Calculated properties

a-In-Ga-O (cation ratio In:Ga = 1:2), O atom (neighbours Ga at 1.87 Å (which has 4 O), Ga at 1.95 Å (6 O), In at 2.14 Å (5 O)), sample 7, generated by quenching, no defect introduced, smeared by 1 eV, energy axis anchored to the peak position measured for ZnO by r²SCAN with half a core hole (remark: not checked against measurements; a learned potential made the glass) → peak cross-section of the O K-edge absorption (1st of 4 peaks) 1.28 Mb, peak cross-section of the O K-edge absorption (2nd of 4 peaks) 0.87 Mb, peak cross-section of the O K-edge absorption (3rd of 4 peaks) 0.62 Mb, peak cross-section of the O K-edge absorption (4th of 4 peaks) 0.49 Mb